Simulation summary

At the DFT (PBEsol) level, ordered BaLuAgSe0.5S2.5 [Cm] shows a wavenumber of the lowest-lying optical phonon at the Brillouin zone centre (negative if imaginary) of 17.17 cm^-1.
At the r2SCAN meta-GGA level, Co1 Zn3 [I4/mmm] (remark: doubtful: a missing or small moment may come from starting with too little spin, or none; without LO-TO splitting) shows a maximum zone-center phonon frequency (no LO-TO splitting) of 228 cm^-1.